Simulation summary

Task: estimate the r2SCAN+rVV10 result for C$_{12}$H$_{10}$N$_{4}$O$_{2}$ (space group P2$_{1}$/c).
Answer: elastic shear modulus 8.0 GPa, tensile modulus 20.6 GPa, ν 0.30, density 1.62 g/cm^3, K 15.9 GPa and universal elastic anisotropy index 2.6

Task: estimate the r²SCAN result for Sr$_{2}$InGe$_{2}$ (strontium indium germanide) (space group P4/mbm).
Answer: elastic shear modulus 31.7 GPa, tensile modulus 76.3 GPa, ν 0.20, density 5.29 g/cm^3, K 42.2 GPa and universal elastic anisotropy index 0.77

Q: What does r2SCAN+rVV10 give for Ca3Ag2Zn2Sb4 (space group P-3m1)?
A: The elastic shear modulus is 25.7 GPa, the tensile modulus is 66.4 GPa, the ν is 0.29, the density is 5.66 g/cm^3, the K is 49.5 GPa and the universal elastic anisotropy index is 0.48.

Task: estimate the r2SCAN+rVV10 result for ordered SnTe$_{0.5}$Se$_{0.5}$ (space group R3m).
Answer: elastic shear modulus 11.4 GPa, tensile modulus 29.7 GPa, ν 0.30, density 5.90 g/cm^3, K 22.6 GPa and universal elastic anisotropy index 1.2